DFT (PBEsol) predicts that FeRuSc2 (P4/mmm, no. 123) has an E_form of -0.27 eV per atom.
SCAN+rVV10 gives AlNiMo (P-6m2, no. 187) an E_form of -0.13 eV per atom.
hybrid DFT (HSE06) gives SnNi2Co2Y (Cmmm, no. 65) an E_form of -0.37 eV per atom.
DFT (PBEsol) gives AlGaPSb (Cc) an E_form of -0.28 eV per atom.
DFT (r2SCAN) gives InAgCdCa (F-43m, no. 216) an E_form of -0.32 eV per atom.
rVV10 gives NbS2Br2 (P-1) an E_form of -1.08 eV per atom.
hybrid DFT (HSE06) predicts that GaIn2PAs2 (P3m1, no. 156) (remark: doubtful: it includes the strain energy of another functional's geometry) has an E_form of -0.37 eV per atom.
DFT (PBEsol) gives lithium arsenide (P63/mmc, no. 194) an E_form of -0.71 eV per atom. In experiments on it, the formation enthalpy is -340 kJ/mol.
mBEEF gives BaCu2 (P6/mmm) an E_form of -0.07 eV per atom.
hybrid DFT (HSE06) gives Al3Li (Cmmm, no. 65) an E_form of -0.06 eV per atom.
hybrid DFT (HSE06) predicts that AlGa4InNSb5 (Cm, no. 8) (remark: doubtful: it includes the strain energy of another functional's geometry) has an E_form of -0.10 eV per atom.
DFT (PBEsol) predicts that AlTi2HfB (P4/mmm, no. 123) has an E_form of -0.38 eV per atom.